Calculated properties

| Crystal | Symmetry | Case | Theory | Remark | Ionization potential (IP) [eV] |
|---|---|---|---|---|---|
| double perovskite OsFeCa2O6 | P21/c | (010) surface, film 11.0 angstroms in thickness | r2SCAN+rVV10 | doubtful: the run may have ended in a false, metastable or unconverged electronic or spin state | 5.0 |